According to rigid-ion Morse (force field), zirconia (ZrO2) (space group P4_2/nmc) (+1% uniaxial strain along [110], other dimensions held) (remark: doubtful: the result may have an error that comes from the set-up or the analysis) has a min. optical phonon freq. at Γ (imag. as negative) of 422.2 cm^-1. At the MACE-MPA-0 (machine-learned potential) level, MoCrO4 (space group Cmm2) (+2% uniaxial strain along [100], other dimensions held) (remark: doubtful: it relaxed to a cell whose proportions differ from the given one's by over 8%) shows a strain energy of 6.198 meV/atom and an applied uniaxial stress (σ > 0 for tension) of 8.708 GPa. At the PBE+D3 level, AsPF10 (space group P-1) shows a CBM effective mass of 1.55 m0. According to DFT (LDA), tetragonal Nb4N3 (-0.8% biaxial strain in the (001) plane) has a theoretical electronic band gap of 0.00 eV. As measured, unstrained NbN0.75 (alloy) has a band gap of 0 eV (metallic, no gap). According to PBEsol+D3(BJ), ordered AlTe0.5Se0.25S0.25 (space group P3m1) has a m_h* (harmonic average over directions) of 0.357 m0. According to PW91, a nanosheet of cupric oxide (CuO) (remark: doubtful: a missing or small moment may come from starting with too little spin, or none) has a near-Fermi-level density of states (DOS, window half-width ≈ 0.2 eV) of 0.441 states/eV per atom. At the HSE06@PBE level, lead zirconate (PbZrO3) (space group P4mm) (+1% biaxial strain in the (001) plane) shows a theoretical electronic band gap of 3.15 eV. At the PET-OMAD-S (machine-learned potential) level, HfZr3WC5 (space group R3m) shows a C44 of 193.6 GPa, a Poisson's ratio (Voigt–Reuss–Hill average) of 0.224, an aggregate compressional wave velocity V_P of 6.973 km/s, a transverse sound velocity v_t of the polycrystalline aggregate of 4.159 km/s and a Debye temperature from elastic constants of 598.6 K.